Computed values

[scalar-relativistic Hartree-Fock] an isolated pair of neutral S and Pt atoms, lowest electronic state found, head-on collision, by centre-of-mass energy (remark: not checked against measurements): minimum interatomic separation R_min in a collision at 300 eV = 0.831 Å, minimum interatomic separation R_min in a collision at 1000 eV = 0.594 Å, minimum interatomic separation R_min in a collision at 3000 eV = 0.4182 Å
[scalar-relativistic PBE0] isolated neutral Mg–La diatomic system, lowest electronic state found, head-on collision, vs. center-of-mass energy (remark: not checked against measurements): minimum interatomic separation R_min in a collision at 1000 eV = 0.538 Å, minimum interatomic separation R_min in a collision at 3000 eV = 0.3623 Å
[scalar-relativistic MP2] isolated neutral I–Re diatomic system, lowest electronic state found, head-on collision, vs. center-of-mass energy (remark: not checked against measurements; lacks spin-orbit coupling, which matters here): minimum interatomic separation R_min in a collision at 1 eV = 2.062 Å, minimum interatomic separation R_min in a collision at 3 eV = 1.967 Å, minimum interatomic separation R_min in a collision at 10 eV = 1.790 Å, minimum interatomic separation R_min in a collision at 30 eV = 1.565 Å, minimum interatomic separation R_min in a collision at 100 eV = 1.279 Å
[scalar-relativistic r2SCAN] isolated neutral Cu–Lu diatomic system, lowest electronic state found, head-on collision, vs. center-of-mass energy (remark: not checked against measurements): minimum interatomic separation R_min in a collision at 1000 eV = 0.644 Å, minimum interatomic separation R_min in a collision at 3000 eV = 0.4696 Å